First-principles data

We ran harmonic transition-state theory on optB88-vdW//rev-vdW-DF2 on CH3CH2I* dissociation to CH2CH2I* and H* on the Mo(110) surface at a Cp precoverage of 2.3 nm⁻² (1.75 nm² cell) (remark: the same calculation in rev-vdW-DF2 missed its lab check on clean surfaces' barriers; any barrier to entering the layer is left out; the saddle is mainly another motion than the bond's breaking; further bonds break past the saddle) and found that its base-10 logarithm of the reaction probability per incident gas molecule at 300 °C, if not blocked by the layer is 0.0.